Simulation summary

With DFT (r2SCAN), we obtain for an O atom (bonded to 1 In, 1 Ga and 1 Zn; 3.13 Å from the defect) at an O vacancy (charge 0; the missing O was bonded to 1 In and 1 Ga; nearest metals In at 1.6 Å, Ga at 1.6 Å, In at 3.2 Å, Zn at 3.6 Å and Ga at 3.8 Å) in underdense amorphous InGaZnO4 of density 4.75 g/cm³ (remark: not checked against measurements; a learned potential made the glass; with the core hole its sign may differ) an O 1s XPS binding energy shift (initial-state approximation) referenced to the mean of all O sites in the defect-free film of -0.11 eV and an O 1s binding energy shift in the initial-state approximation, relative to the same atom without the defect of -0.07 eV.